| Compound | Space group | System | Theory | Remark | Mean electron mass [m_e] |
|---|---|---|---|---|---|
| Cs2F6Mn | P-3m1, No. 164 | +2% isotropic strain within the (0001) plane | r²SCAN | - | 5.28 |
| As5B6Sb | Pm, No. 6 | -3% biaxial strain parallel to (100), zero out-of-plane strain | GLLB-SC | - | 0.31 |
| Cl6InNa3 | R-3, No. 148 | - | LDA | - | 0.56 |
| C2H4N2O2 | P21/c | - | rVV10 | - | 1.31 |
| 1T-HfS2 | - | [0001] axis strained uniaxially by +2% | rev-vdW-DF2 | - | 0.56 |
| GeO5Sc2 | C2/c, No. 15 | under uniaxial strain of +2% in the [010] direction, other dimensions fixed | r²SCAN+rVV10 | - | 0.77 |
| CdF8Mg3 | Cmmm, No. 65 | - | GGA-PBEsol | - | 0.56 |
| Cl6MgMn | P312, No. 149 | - | HSE | - | 1.13 |
| C4H9NO4Se | Pc, No. 7 | at 3 gigapascals | r²SCAN+D3(BJ) | - | 1.96 |
| C7H3F2As | P21/m | at 2 GPa | rVV10 | - | 2.03 |
| FeBiTe | P21/c | on the lattice of FeSbTe | revTPSS | doubtful | 0.82 |
| Cu2S2Se2SiZn | Fmm2, No. 42 | at 12 gigapascals | MS2 | - | 0.22 |
| C9H3Cl2NO2S | C2/c, No. 15 | at 1.5 gigapascals | r²SCAN+D4 | - | 3.12 |
| B2CaS4 | I4/m, No. 87 | - | r²SCAN | doubtful | 1.69 |
| Ag2GeS4Sr | Pmn21, No. 31 | - | r²SCAN | - | 0.23 |
| GeSe4Sn | P-42c, No. 112 | - | HSE | - | 0.18 |